wurtzite ZnO in P63mc, interstitial H | HSE06 | shortest H–O bond length, q = +1 0.96 Å
Aurivillius-phase SrBi2Ta2O9 in Cmc21, hydrogen interstitial | DD-RSH-CAM | shortest H–O bond length, q = +1 0.95 Å | shortest H–Ta bond length, q = -1 1.83 Å
normal spinel MgAl2O4, hydrogen interstitial | HSE06 | shortest H–O bond length, q = +1 0.98 Å | shortest H–Mg bond length, q = -1 1.64 Å
rhombohedral YOF in R-3m, H on F's site | r2SCAN | shortest H–O bond length, q = +2 0.97 Å | H off-site displacement, q = +2 1.99 Å | shortest H–Y bond length, q = -1 2.33 Å | H off-site displacement, q = -1 0.04 Å | shortest H–Y bond length, q = -2 2.31 Å | H off-site displacement, q = -2 0.03 Å
tetragonal HfO2, hydrogen interstitial | r2SCAN (remark: this charge state isn't settled) | shortest H–O bond length, q = +1 1.03 Å | shortest H–Hf bond length, q = -1 2.23 Å
Pb2ZrTiO6 in R3m, interstitial H | r2SCAN | shortest H–O bond length, q = +1 0.98 Å | shortest H–Zr bond length, q = -1 2.00 Å
rhombohedral LaAlO3, hydrogen interstitial | r2SCAN | shortest H–O bond length, q = +1 0.99 Å | shortest H–La bond length, q = -1 1.94 Å